First-principles data

Formula, Case, Method, Remark, ⁹¹Zr quadrupole coupling constant C_Q [MHz], ∫(ρ↑ − ρ↓) dV over the atom's Voronoi cell [electrons]
m-ZrO₂, "nearest-neighbor Ge_Zr–N_O pair, charge 0, spin 1/2, on the O site with 3 Zr at a mean 2.09 Å, about C1 symmetry, nucleus: Zr with 6 O at 2.03 to 2.27 Å and 1 N at 2.28 Å, 2.28 Å from the atom with the most spin", r2SCAN on HSE06 geometries, this charge is never the stable one, 26.4, -0.006